First-principles data

Fd-3m MgAl2O4(111) on Pbcn MgNb2O6(100) by r2SCAN+rVV10 => work of separation 3.60 J/m², shortest distance across 1.87 Å, interface dipole 0.33 eV
Fm-3m LaP (100)/Imma Zn2SnO4 (001) [spinel (100)] stack by r2SCAN+rVV10 => work of separation 1.68 J/m², shortest distance across 2.27 Å
Pnma MoO3 (100)/P-3m1 CaZn2P2 (10-11) stack by r2SCAN+rVV10 => work of separation 0.75 J/m², shortest distance across 2.06 Å, interface dipole 2.30 eV
Pnnm NiSb2(110) on C2/m Y2Si2O7(010) by r2SCAN+rVV10 (remark: this method failed a lab check: work of separation) => work of separation 0.78 J/m²
P63/mmc WSe2 (0001)/F-43m CuI (110) stack by r2SCAN+rVV10 => work of separation 0.21 J/m², shortest distance across 3.75 Å, interface dipole 0.13 eV
P63/mmc NiAs(10-10) on P63/mmc MoSe2(0001) by r2SCAN+rVV10 (remark: this method failed a lab check: work of separation) => work of separation 0.38 J/m²
Fm-3m TaC (100)/I41/amd ScPO4 (110) stack by r2SCAN+rVV10 (remark: this method failed a lab check: work of separation) => work of separation 0.72 J/m²
interface between Ga (010) and V-terminated V2AlC (0001) by r2SCAN+rVV10 => work of separation 3.44 J/m², contact angle 0 degrees, spacing 2.02 Å
P4/nmm ZrSiS (001)/C2/c Rb2PaF7 (20-1) stack by r2SCAN+rVV10 (remark: this method failed a lab check: work of separation) => work of separation 0.41 J/m²
I4/mmm Li2CN2 (101)/P-3m1 CaMg2N2 (0001) stack by r2SCAN+rVV10 => work of separation 0.68 J/m², shortest distance across 2.17 Å, interface dipole -0.77 eV
Pnma Sr3SiO (010)/Pna21 MgSiN2 (010) stack by r2SCAN+rVV10 => work of separation 1.60 J/m², shortest distance across 1.67 Å, interface dipole -0.99 eV
Fm-3m Pb (110)/I4/mmm Bi2O2Te (103) stack by r2SCAN+rVV10 (remark: this method failed a lab check: work of separation) => work of separation 0.60 J/m²
I41/amd Sn (100)/P-3m1 Ta2C (01-11) stack by r2SCAN+rVV10 => work of separation 2.39 J/m², shortest distance across 2.43 Å, contact potential -0.49 eV
interface between Zn (0001) and La2SiO5 (−101) by r2SCAN+rVV10 (remark: this method failed a lab check: a work of adhesion's change between two substrates) => work of separation 0.65 J/m², work of adhesion (at most twice the metal's surface energy) 0.65 J/m², contact angle 83 degrees
P4/mmm MnPt (110)/Pnma PtSi (101) stack by r2SCAN+rVV10 => work of separation 3.50 J/m², shortest distance across 2.42 Å, contact potential -0.62 eV
P-4m2 InGaP2 (112) [zincblende (110)]/Pnnm PtO2 (100) stack by r2SCAN+rVV10 => work of separation 2.58 J/m², shortest distance across 1.63 Å, interface dipole -2.12 eV
I41/amd HfSiO4(110) on C2/m Ga2O3(100) by r2SCAN+rVV10 => work of separation 0.67 J/m², shortest distance across 2.01 Å, interface dipole -0.14 eV
Ag(111) on Al2O3(100) (β-gallia structure) by r2SCAN+rVV10 (remark: this method failed a lab check: a work of adhesion's change between two substrates) => work of separation 0.51 J/m², work of adhesion (at most twice the metal's surface energy) 0.51 J/m², contact angle 126 degrees; vs measured: Ag on Al2O3: work of adhesion 0.435 J/m² (polycrystal, solid metal, sintered at 700 C in H2)
Fm-3m NdTe (100)/Pm-3m K3OI (100) stack by r2SCAN+rVV10 (remark: this method failed a lab check: work of separation) => work of separation 1.51 J/m²
P3121 GaPO4(10-12) on P21/c La2SiO5(010) by r2SCAN+rVV10 => work of separation 1.51 J/m², shortest distance across 1.79 Å, interface dipole 1.64 eV
R-3m BaTiF6(11-20) on P-3m1 BaMg2Sb2(0001) by r2SCAN+rVV10 => work of separation 0.50 J/m², shortest distance across 1.96 Å, interface dipole 0.20 eV
Fm-3m VN (100)/I4/mmm Sr2TiO4 (001) stack by r2SCAN+rVV10 (remark: this method failed a lab check: work of separation) => work of separation 0.84 J/m²
P6/mmm TiB2 (10-11)/Fm-3m Ag (111) stack by r2SCAN+rVV10 => work of separation 2.19 J/m², shortest distance across 2.26 Å, contact potential 0.13 eV
R-3c Cr2O3 (0001)/P-3m1 BaMg2Sb2 (0001) stack by r2SCAN+rVV10 => work of separation 1.68 J/m², shortest distance across 2.16 Å, interface dipole -0.77 eV
Cm InGa3N4 (010) [wurtzite (11-20)]/I-42m Cu2CdSnS4 (001) stack by r2SCAN+rVV10 => work of separation 1.13 J/m², shortest distance across 1.92 Å, interface dipole 0.38 eV
P63mc MoN (10-10)/Cmcm InVO4 (011) stack by r2SCAN+rVV10 (remark: this method failed a lab check: work of separation) => work of separation 1.67 J/m²
P-3m1 Co2AlSi2 (0001)/Fm-3m Ir2P (111) stack by r2SCAN+rVV10 => work of separation 3.96 J/m², shortest distance across 2.44 Å, contact potential 0.10 eV
P42/nmc HfO2 (101)/C2221 Y3TaO7 (110) stack by r2SCAN+rVV10 => work of separation 3.32 J/m², shortest distance across 2.01 Å, interface dipole 0.63 eV
P63/mmc Tc(0001) on C2/c CaGa4O7(100) by r2SCAN+rVV10 (remark: this method failed a lab check: work of separation) => work of separation 2.13 J/m²
interface between Nb (110) and HfN (001) by r2SCAN+rVV10 => work of separation 3.18 J/m², work of adhesion (at most twice the metal's surface energy) 3.18 J/m², contact angle 74 degrees, spacing 2.23 Å
Cmcm YGe (111)/P63/mmc InSe (0001) stack by r2SCAN+rVV10 (remark: this method failed a lab check: work of separation) => work of separation 0.54 J/m²
I-4 Ti3Ge (110)/F-43m SiC (110) stack by r2SCAN+rVV10 (remark: this method failed a lab check: work of separation) => work of separation 3.49 J/m²